Computed values

Compound  Space group  System  Functional  Magnetic moment [μB per atom]
Zn2Ni7CoLa2  P-6m2, hexagonal  biaxial ε∥ = +3%, (0001) plane  PBEsol  0.16